{"formula": "monoclinic barium molybdenum oxide BaMo3O10", "sg": "P21/c", "xc": "DFT (r2SCAN)", "depth of the self-trapped hole's level [eV]": 2.01, "hole self-trapping energy [eV]": 0.75, "depth of the level of a hole self-trapped on O [eV]": 2.01}
{"formula": "MgBe2H6", "sg": "Ibam", "xc": "DFT (r2SCAN)", "depth of the self-trapped hole's level [eV]": 3.40, "hole self-trapping energy [eV]": 1.20}
{"formula": "triclinic Nb4O9(O2)", "sg": "P1", "xc": "DFT (r2SCAN)", "depth of the self-trapped hole's level [eV]": 2.15, "hole self-trapping energy [eV]": 1.25}
{"formula": "orthorhombic Y2(CN2)NCl", "sg": "Cmmm", "xc": "DFT (r2SCAN)", "depth of the self-trapped hole's level [eV]": 0.96, "hole self-trapping energy [eV]": 0.18}
{"formula": "monoclinic N3SO2F", "sg": "Cc", "xc": "r²SCAN+rVV10", "depth of the self-trapped hole's level [eV]": 1.42, "hole self-trapping energy [eV]": 0.53}
{"formula": "monoclinic Hg3O(AsO4)", "sg": "P21/c", "xc": "DFT (r2SCAN)", "depth of the self-trapped hole's level [eV]": 0.87, "hole self-trapping energy [eV]": 0.38}
{"formula": "orthorhombic LiGaZrSn2Ta2O13", "sg": "C2221", "xc": "DFT (r2SCAN)", "depth of the self-trapped hole's level [eV]": 2.31}
{"formula": "tetragonal perovskite SrHfO3", "xc": "DFT (r2SCAN)", "depth of the self-trapped hole's level [eV]": 1.56, "hole self-trapping energy [eV]": 0.49}
{"formula": "triclinic gallium sulfide GaS2", "sg": "P-1", "xc": "r²SCAN+rVV10", "depth of the self-trapped hole's level [eV]": 0.69, "hole self-trapping energy [eV]": 0.25}
{"formula": "triclinic Sn2(AsO4)(PO4)(OH)2·2H2O", "sg": "P-1", "xc": "r²SCAN+rVV10", "depth of the self-trapped hole's level [eV]": 2.57, "hole self-trapping energy [eV]": 1.08, "depth of the level of a hole self-trapped on O [eV]": 2.57}
{"formula": "monoclinic Cd(OH)2", "xc": "DFT (r2SCAN)", "depth of the self-trapped hole's level [eV]": 0.99, "hole self-trapping energy [eV]": 0.33}
{"formula": "Bi16Ge2Si10O47(O2)", "sg": "P1", "xc": "DFT (r2SCAN)", "depth of the self-trapped hole's level [eV]": 3.10, "hole self-trapping energy [eV]": 1.43}
{"formula": "β-Li3TaO4", "sg": "C2/c", "xc": "DFT (r2SCAN)", "depth of the self-trapped hole's level [eV]": 2.38, "hole self-trapping energy [eV]": 0.82}
{"formula": "Ca12Te4O25", "sg": "P1", "xc": "DFT (r2SCAN)", "depth of the self-trapped hole's level [eV]": 2.51, "hole self-trapping energy [eV]": 1.22}
{"formula": "orthorhombic Y2TiO5", "xc": "DFT (r2SCAN)", "depth of the self-trapped hole's level [eV]": 1.84, "hole self-trapping energy [eV]": 0.65}
{"formula": "Ge3SiO8", "sg": "P3121", "xc": "DFT (r2SCAN)", "depth of the self-trapped hole's level [eV]": 2.08, "hole self-trapping energy [eV]": 0.80}
{"formula": "orthorhombic Li2Ga2TiGeO8", "sg": "P212121", "xc": "DFT (r2SCAN)", "depth of the self-trapped hole's level [eV]": 2.09, "hole self-trapping energy [eV]": 0.92}
{"formula": "orthorhombic Be8BCl3F16", "sg": "Imm2", "xc": "DFT (r2SCAN)", "depth of the self-trapped hole's level [eV]": 1.82, "hole self-trapping energy [eV]": 0.67}
{"formula": "monoclinic strontium aluminum oxide SrAl2O4", "sg": "P21", "xc": "DFT (r2SCAN)", "depth of the self-trapped hole's level [eV]": 2.50, "hole self-trapping energy [eV]": 1.03}
{"formula": "orthorhombic magnesium beryllium hydride MgBeH4", "sg": "Pnma", "xc": "DFT (r2SCAN)", "depth of the self-trapped hole's level [eV]": 4.00, "hole self-trapping energy [eV]": 0.96}
{"formula": "monoclinic Rb4NaVWO4F8", "sg": "P21/m", "xc": "r²SCAN+rVV10", "depth of the self-trapped hole's level [eV]": 2.56, "hole self-trapping energy [eV]": 1.09}
{"formula": "monoclinic MgAs2O6", "sg": "C2/c", "xc": "DFT (r2SCAN)", "depth of the self-trapped hole's level [eV]": 2.17, "hole self-trapping energy [eV]": 0.90, "depth of the level of a hole self-trapped on O [eV]": 2.17}
{"formula": "tetragonal Li3Zn2Be2Al3S10", "sg": "I-42d", "xc": "DFT (r2SCAN)", "depth of the self-trapped hole's level [eV]": 0.94, "hole self-trapping energy [eV]": 0.15}
{"formula": "monoclinic LiN3O4·2H2O", "sg": "C2/c", "xc": "r²SCAN+rVV10", "depth of the self-trapped hole's level [eV]": 2.57, "hole self-trapping energy [eV]": 1.32}